Computed values

With LDA, we obtain for Al4AsPSb2 (I-42m, tetragonal) a formation energy from the elements of -0.33 eV per atom.